Calculated properties

Task: estimate the PBE result for the (0 1 0) face of ZrTa intermetallic (Cmmm) (9.5 Å film).
Answer: theoretical band gap 0.00 eV